| Formula | Space group | Case | Functional | Remark | Result | lab value |
|---|---|---|---|---|---|---|
| Ba2AgInO4 | P4/mmm | (101) surface | DFT (r2SCAN) | may be polar | surface formation energy 0.84 J/m² | - |
| kesterite AgCuSe4SnZn | - | - | r²SCAN+rVV10 | - | mean atomic volume 24.3 Å^3/atom | - |
| La3O6Ti | #36 | double counting: following, kelvin: 600 | r²SCAN+DMFT at 600 K, paramagnetic | - | maximum persistent local moment μ_loc (one Cartesian component, paramagnetic DMFT) 0.93 μ_B | - |
| Ti2NbGe2 | P4/mbm | (211) surface | DFT (r2SCAN) | on (211), next to Nb and Ti | activation barrier E_a for H2(ads) dissociation calculated with the r2SCAN functional 0.00 eV; r²SCAN co-adsorption energy of adjacent H2 fragments -1.43 eV; E_TS for H2 dissociation in r2SCAN -0.48 eV | - |
| CoLaSb2 (100) surface | #129 | - | DFT (r2SCAN) | - | work function 3.69 eV | - |
| As3In5Se3 | #157 | - | hybrid DFT (HSE06) | - | theoretical lowest direct bandgap 1.12 eV; theoretical band gap in the presence of spin-orbit coupling 0.99 eV | - |
| Ca3EuO4 (110) surface | #123 | - | r²SCAN+rVV10 | - | surface formation energy 0.83 J/m² | - |
| Hf4BN3 | Pm-3m | - | r²SCAN, at 300 K with vibrations | - | V(300 K) from r2SCAN with phonon contributions 12.21 Å^3/atom | - |
| LaGeBO5 | P31 | (10-10) surface | DFT (r2SCAN) | with the H2O split | E_ad of H2O on a metal(loid) cation -1.59 eV; adsorption energy difference (H2O minus NH3) at a metal or metalloid cation site -0.53 eV | - |
| Ca3Hg2Se5 | #119 | - | hybrid DFT (HSE06) | - | theoretical lowest direct bandgap 1.52 eV | - |
| N2RbV (112) surface | #122 | - | r²SCAN+rVV10 | - | surface formation energy 1.56 J/m² | - |
| Al2O9Sc4 | #14 | start: r²SCAN | GW (G₀W₀@r²SCAN) | - | theoretical energy band gap 7.24 eV | - |
| NTi2Zn | #63 | chlorine interstitial (Cl_i) | DFT (r2SCAN) | - | E_bind (single Cl interstitial) -1.00 eV; ΔV on adding one Cl atom 15.4 Å^3; net cell magnetic moment change ΔM for one added Cl atom 0.00 μ_B | - |
| BaMg2 | P63/mmc | (10-10) surface | r²SCAN+rVV10 | - | surface formation energy 0.56 J/m² | - |
| cubic AlP | - | - | DFT (r2SCAN) | - | volumetric mass density 2.34 g/cm³; signed distance to the hull of all other phases (positive above) -589 meV atom⁻¹; cohesive energy (E_coh) 4.24 eV atom⁻¹ | density = 2.4 g/cm³ (cubic, 300 K), cohesive energy = 4.2 eV per atom (zincblende) |
| SrBi2O4 | C2/m | (100) surface | HSE06, as a correction to r²SCAN+rVV10 | - | ionisation energy (IE) of the most stable crystal face calculated with HSE06 5.23 eV; depth of the HSE06 conduction band minimum below the vacuum level 1.51 eV | - |
| Pd13Rh2 | #2 | - | DFT (PBEsol) | - | B_0 208 GPa | - |
| CoHoSi (201) surface | #62 | no spin | DFT (r2SCAN) | - | surface formation energy 1.59 J/m² | - |
| ErHSi | #63 | - | DFT (r2SCAN) | 4f moments left out | total magnetic moment per atom 0.00 μB per atom | - |
| Mn3Ni2O8 (110) surface | #31 | - | r²SCAN+U+rVV10 | - | E_vac − E_VBM 5.95 eV | - |
| AlO | #58 | - | hybrid DFT (HSE06) | - | theoretical energy band gap 3.04 eV | - |
| BiScO3 | C2/c | interstitial Na | the study of a defect (r²SCAN, against HSE06's band edges) | - | ΔH_f of the defect at E_F = E_VBM + E_g/2 in its most favorable growth limit 1.43 eV; interstitial formation energy at mid-gap (elemental reference) -0.31 eV | - |
| wolframite-type O4ScTa | - | element: Li | hybrid DFT (HSE06) | - | average binding energy E_b of Li inserted into the lattice voids 0.18 eV; average Li insertion potential vs. Li metal 0.18 V; volume expansion upon Li insertion 6.7 %; theoretical bandgap of the Li-filled structure 1.45 eV | - |
| Al4LiRu3 | #47 | - | DFT (r2SCAN) | - | volumetric mass density 6.46 g/cm³; signed distance to the hull of all other phases (positive above) 23 meV atom⁻¹; cohesive energy (E_coh) 5.00 eV atom⁻¹; density of states at the Fermi level 0.33 per eV per atom | - |